1. MoLuO4Cl (P-1, no. 2), evaluated at temperature T = 300 K: r²SCAN 50% thermal conductivity accumulation frequency 44 cm^-1, 90% thermal conductivity accumulation frequency 191 cm^-1
2. bismuth copper fluoride (Bi2CuF12) (P-1, no. 2): r2SCAN+rVV10 mean onsite force constant of the bismuth atoms 603 N/m, mean onsite force constant of the copper atoms 227 N/m, mean onsite force constant of the fluorine atoms 129 N/m
3. BiTeO4 (Cc, no. 9): r²SCAN (remark: signs depend on the cell's orientation) piezo coefficient d31 12.0 pC/N, piezo coefficient d32 9.0 pC/N, piezo coefficient d33 -25.2 pC/N, piezo coefficient d35 -11.0 pC/N
4. barium scandium fluoride (Ba3Sc2F12) (P4/mbm, no. 127): r²SCAN vibrational frequency with the highest IR intensity 423 cm^-1, infrared intensity IIR of the strongest IR-active phonon 1047 km/mol, total IR intensity 5054 km/mol, highest polar longitudinal optical phonon frequency 533 cm^-1